HSE06 on r2SCAN geometries run on hexagonal SiC (space group P63mc), single Shockley stacking fault (1SSF) (4,2) on the (0001) plane, 6H, Zhdanov sequence towards the Si face, in-plane biaxial compression of 2% finished: change in electron potential energy across the fault in the direction of the cation face = 0.000 eV